Calculated properties

Compound & Symmetry & Case & Theory & Remark & Result \\
\hline
PtAl3 & Pnma & (110) surface, 7.6 Å film & DFT (LDA) & - & density of states N(E) averaged over approximately E$_{F}$ ± 0.2 eV 0.395 states/eV per atom \\
LaNi$_{4}$Si$_{2}$ & No. 140 & (101)-oriented surface, 12.8 Å film & PET-OMat-S (machine-learned potential) & - & E$_{surf}$ 1.38 J m⁻² \\
FeIr2Pt & - & (100) film, about 8 Å thick, with Mn for the outermost Fe & DFT (LDA) & - & magnetic moment per atom 0.89 μB per atom \\
AlLiP$_{2}$S$_{6}$ & No. 15 & isolated sheet, 1 layer & DFT (r2SCAN) & - & ionization potential 6.78 eV \\
AsCdISr & No. 166 & isolated sheet, 2 layers & DFT (PBEsol) & - & EA 4.85 eV \\
Ba2MgPd4In3 & C222 & - & hybrid DFT (HSE06) & - & density of states N(E) averaged over approximately E$_{F}$ ± 0.4 eV 0.444 states/eV per atom \\
AuGa$_{3}$Mg$_{3}$Pd$_{2}$ & No. 189 & In$_\text{Mg}$ defect, 1 in 9 & hybrid DFT (HSE06) & doubtful & density of states N(E) averaged over approximately E$_{F}$ ± 0.4 eV 0.233 states/eV per atom \\
RbGaP & C2/m & - & SevenNet-l3i5 (machine-learned potential) & without LO-TO splitting & highest optical phonon frequency at Γ 271 1/cm \\